DFT results

Calculations on HfLa2O7Th (Cmcm) with r2SCAN+rVV10 yield an electron DOS mass of 0.92 m0, a hole DOS mass of 5.67 m0, a smallest splitting between the lowest and next conduction bands near the conduction band minimum of 0.24 eV, a lightest principal electron mass of 0.65 m0, a maximum directional electron effective mass of 1.93 m0 and an energy separation between the CBM and the opposite-spin conduction band edge of 0.00 eV.
Calculations on AlNb10O40ReSr8Tl4 (P4/m) with r2SCAN, at 300 K yield an electron DOS mass of 1.77 m0 and a hole DOS mass of 9.02 m0.
With r2SCAN+rVV10, we obtain for trirutile Al2O6Te an electron DOS mass of 0.46 m0, a hole DOS mass of 1.34 m0, a smallest splitting between the lowest and next conduction bands near the conduction band minimum of 0.73 eV, a lightest principal electron mass of 0.47 m0, a maximum directional electron effective mass of 0.48 m0 and an energy separation between the CBM and the opposite-spin conduction band edge of 0.00 eV.
Calculations on ClGaI2V (Cmcm) with r2SCAN+rVV10 yield an electron DOS mass of 2.51 m0, a hole DOS mass of 1.46 m0, a smallest splitting between the lowest and next conduction bands near the conduction band minimum of 0.07 eV, a lightest principal electron mass of 1.57 m0, a maximum directional electron effective mass of 2.47 m0 and an energy separation between the CBM and the opposite-spin conduction band edge of 0.50 eV.
Calculations on KNa3Sr2Te2I4 (C2/m) with r2SCAN+rVV10 yield an electron DOS mass of 0.95 m0, a hole DOS mass of 2.93 m0, a smallest splitting between the lowest and next conduction bands near the conduction band minimum of 0.04 eV, a lightest principal electron mass of 0.38 m0, a maximum directional electron effective mass of 1.73 m0 and an energy separation between the CBM and the opposite-spin conduction band edge of 0.00 eV.
With a calculation of effective masses (r2SCAN on HSE06's structure, without spin-orbit coupling), we obtain for Al2GaLiN2O2 (Pmc2_1) an electron DOS mass of 0.35 m0, a hole DOS mass of 2.34 m0, a mean hole effective mass mh* of 1.04 m0, a smallest splitting between the lowest and next conduction bands near the conduction band minimum of 1.53 eV, a lightest principal electron mass of 0.34 m0 and a maximum directional electron effective mass of 0.41 m0.
Calculations on ScAsO4 (P21/c) with r2SCAN+rVV10 yield an electron DOS mass of 0.56 m0, a hole DOS mass of 2.27 m0, a smallest splitting between the lowest and next conduction bands near the conduction band minimum of 0.95 eV, a lightest principal electron mass of 0.48 m0, a maximum directional electron effective mass of 0.72 m0 and an energy separation between the CBM and the opposite-spin conduction band edge of 0.00 eV.
With r2SCAN+rVV10, we obtain for Bi2C2KNa2O13RbSi2 (P2) an electron DOS mass of 0.97 m0, a hole DOS mass of 3.29 m0, a smallest splitting between the lowest and next conduction bands near the conduction band minimum of 0.20 eV, a lightest principal electron mass of 0.81 m0, a maximum directional electron effective mass of 1.24 m0 and an energy separation between the CBM and the opposite-spin conduction band edge of 0.00 eV.
With r2SCAN+rVV10, we obtain for Zn2TiO4 (I-42d) an electron DOS mass of 0.54 m0, a hole DOS mass of 6.17 m0, a smallest splitting between the lowest and next conduction bands near the conduction band minimum of 0.65 eV, a lightest principal electron mass of 0.54 m0, a maximum directional electron effective mass of 0.58 m0 and an energy separation between the CBM and the opposite-spin conduction band edge of 0.00 eV.
With a calculation of effective masses (r2SCAN on HSE06's structure, without spin-orbit coupling), we obtain for 4H-carborundum (P6_3mc) an electron DOS mass of 0.77 m0, a hole DOS mass of 2.34 m0, a mean hole effective mass mh* of 1.27 m0, a smallest splitting between the lowest and next conduction bands near the conduction band minimum of 0.11 eV, a lightest principal electron mass of 0.34 m0 and a maximum directional electron effective mass of 0.38 m0. Experiment gives it a hole mass of 1 m_e (4H, 300 K) and an electron mass of 0.36 m_e (4H, conductivity).
With r2SCAN meta-GGA, we obtain for GaF3 (gallium(III) fluoride) (R-3c) an electron DOS mass of 0.52 m0, a hole DOS mass of 18.24 m0, a lightest principal electron mass of 0.48 m0, a maximum directional electron effective mass of 0.54 m0, an energy separation between the CBM and the opposite-spin conduction band edge of 0.00 eV and a minimum energy spacing between the highest and second-highest valence bands near the band edge of 0.00 eV.
With r2SCAN+rVV10, we obtain for Zn2GeO4 (zinc orthogermanate) (P4_122) an electron DOS mass of 0.27 m0, a hole DOS mass of 7.27 m0, a smallest splitting between the lowest and next conduction bands near the conduction band minimum of 2.73 eV, a lightest principal electron mass of 0.27 m0, a maximum directional electron effective mass of 0.28 m0 and an energy separation between the CBM and the opposite-spin conduction band edge of 0.00 eV.
With r2SCAN+rVV10, we obtain for O24S2Se4Sn3 (P-3) an electron DOS mass of 0.61 m0, a hole DOS mass of 21.24 m0, a smallest splitting between the lowest and next conduction bands near the conduction band minimum of 0.09 eV, a lightest principal electron mass of 0.57 m0, a maximum directional electron effective mass of 0.91 m0 and an energy separation between the CBM and the opposite-spin conduction band edge of 0.00 eV.
Calculations on anorpiment (arsenious sulfide) with r2SCAN+rVV10, without spin-orbit coupling, at 300 K yield an electron DOS mass of 2.06 m0 and a hole DOS mass of 1.65 m0.
Calculations on Be2CdMg2Te5 (Cc) with r2SCAN+rVV10, without spin-orbit coupling, at 300 K yield an electron DOS mass of 1.29 m0 and a hole DOS mass of 1.04 m0.
With r2SCAN, without spin-orbit coupling, at 300 K, we obtain for Ag31N16O16S8Sb (P1) an electron DOS mass of 0.97 m0 and a hole DOS mass of 3.78 m0.
With r2SCAN+rVV10, we obtain for NaDyO2 (I41/amd) an electron DOS mass of 0.74 m0, a hole DOS mass of 8.32 m0, a smallest splitting between the lowest and next conduction bands near the conduction band minimum of 0.03 eV, a lightest principal electron mass of 0.47 m0, a maximum directional electron effective mass of 0.97 m0 and an energy separation between the CBM and the opposite-spin conduction band edge of 0.00 eV.
With r2SCAN+rVV10, we obtain for ordered In0.5Ga0.5F3 (R-3) an electron DOS mass of 0.51 m0, a hole DOS mass of 12.29 m0, a lightest principal electron mass of 0.48 m0, a maximum directional electron effective mass of 0.53 m0, an energy separation between the CBM and the opposite-spin conduction band edge of 0.00 eV and a minimum energy spacing between the highest and second-highest valence bands near the band edge of 0.00 eV.
Calculations on KNaBi2Ti2O8 (P21) with r2SCAN+rVV10 yield an electron DOS mass of 2.77 m0, a hole DOS mass of 5.38 m0, a smallest splitting between the lowest and next conduction bands near the conduction band minimum of 0.00 eV, a lightest principal electron mass of 0.75 m0, an energy separation between the CBM and the opposite-spin conduction band edge of 0.00 eV and an energy of the next band above the CBM at the same k-point, relative to the CBM of 0.00 eV.
Calculations on C5CaMg2Mn2N10 (C2/m) with r2SCAN+rVV10 yield an electron DOS mass of 2.01 m0, a hole DOS mass of 2.82 m0, a smallest splitting between the lowest and next conduction bands near the conduction band minimum of 0.13 eV, a lightest principal electron mass of 0.97 m0, an energy separation between the CBM and the opposite-spin conduction band edge of 0.00 eV and an energy of the next band above the CBM at the same k-point, relative to the CBM of 0.23 eV.
With r2SCAN+rVV10, we obtain for GeSi2O6 (P42/mnm) an electron DOS mass of 0.43 m0, a hole DOS mass of 1.31 m0, a smallest splitting between the lowest and next conduction bands near the conduction band minimum of 0.91 eV, a lightest principal electron mass of 0.39 m0, a maximum directional electron effective mass of 0.47 m0 and an energy separation between the CBM and the opposite-spin conduction band edge of 0.00 eV.
With r2SCAN meta-GGA, we obtain for BaPb2O3 (P-3) an electron DOS mass of 5.02 m0, a hole DOS mass of 3.90 m0, an average hole effective mass (r2SCAN) of 2.31 m0, a smallest splitting between the lowest and next conduction bands near the conduction band minimum of 0.22 eV, a lightest principal electron mass of 1.63 m0 and a maximum directional electron effective mass of 3.61 m0.
Calculations on F3H2LiMg2O2 (P3m1) with r2SCAN+rVV10 yield an electron DOS mass of 0.93 m0, a hole DOS mass of 8.92 m0, a smallest splitting between the lowest and next conduction bands near the conduction band minimum of 1.25 eV, a lightest principal electron mass of 0.73 m0, a maximum directional electron effective mass of 1.95 m0 and an energy separation between the CBM and the opposite-spin conduction band edge of 0.00 eV.
Calculations on LiMg2AlS4 (Pmn21) with r2SCAN meta-GGA yield an electron DOS mass of 0.31 m0, a hole DOS mass of 2.85 m0, a smallest splitting between the lowest and next conduction bands near the conduction band minimum of 0.61 eV, a lightest principal electron mass of 0.31 m0, a maximum directional electron effective mass of 0.32 m0 and an energy separation between the CBM and the opposite-spin conduction band edge of 0.00 eV.
With r2SCAN meta-GGA, we obtain for ClF2Ga (P4/ncc) an electron DOS mass of 0.47 m0, a hole DOS mass of 6.01 m0, a smallest splitting between the lowest and next conduction bands near the conduction band minimum of 1.17 eV, a lightest principal electron mass of 0.40 m0, a maximum directional electron effective mass of 0.53 m0 and an energy separation between the CBM and the opposite-spin conduction band edge of 0.00 eV.
With r2SCAN meta-GGA, we obtain for BeO3Si (Ibam) an electron DOS mass of 0.51 m0, a hole DOS mass of 2.34 m0, a smallest splitting between the lowest and next conduction bands near the conduction band minimum of 2.61 eV, a lightest principal electron mass of 0.49 m0, a maximum directional electron effective mass of 0.56 m0 and an energy separation between the CBM and the opposite-spin conduction band edge of 0.00 eV.
Calculations on Bi4Si3O12 (I-43d) with a calculation of effective masses (r2SCAN on HSE06's structure, without spin-orbit coupling) yield an electron DOS mass of 6.36 m0, a hole DOS mass of 2.71 m0, a mean hole effective mass mh* of 1.87 m0, a smallest splitting between the lowest and next conduction bands near the conduction band minimum of 0.00 eV, a lightest principal electron mass of 1.98 m0 and a maximum directional electron effective mass of 1.98 m0.
With r2SCAN+rVV10, at 300 K, we obtain for AlOSbSr (P6_3mc) an electron DOS mass of 1.01 m0 and a hole DOS mass of 1.42 m0.
With r2SCAN+rVV10, we obtain for Ac3O7Ta (Cmcm) an electron DOS mass of 4.48 m0, a hole DOS mass of 4.31 m0, a smallest splitting between the lowest and next conduction bands near the conduction band minimum of 0.07 eV, a lightest principal electron mass of 0.74 m0, a maximum directional electron effective mass of 6.22 m0 and an energy separation between the CBM and the opposite-spin conduction band edge of 0.00 eV.
Calculations on AlGa3O16Sm4Sr4 (P4mm) with r2SCAN meta-GGA yield an electron DOS mass of 0.49 m0, a hole DOS mass of 7.15 m0, an average hole effective mass (r2SCAN) of 1.84 m0, a smallest splitting between the lowest and next conduction bands near the conduction band minimum of 0.60 eV, a lightest principal electron mass of 0.33 m0 and a maximum directional electron effective mass of 1.45 m0.
With r2SCAN+rVV10, without spin-orbit coupling, at 300 K, we obtain for LiAlS2 (lithium aluminum disulfide) (R-3m) an electron DOS mass of 1.48 m0 and a hole DOS mass of 4.57 m0.
Calculations on Ag3F6In (R3) with r2SCAN+rVV10 yield an electron DOS mass of 0.45 m0, a hole DOS mass of 13.55 m0, a smallest splitting between the lowest and next conduction bands near the conduction band minimum of 4.62 eV, a lightest principal electron mass of 0.42 m0, a maximum directional electron effective mass of 0.53 m0 and an energy separation between the CBM and the opposite-spin conduction band edge of 0.00 eV.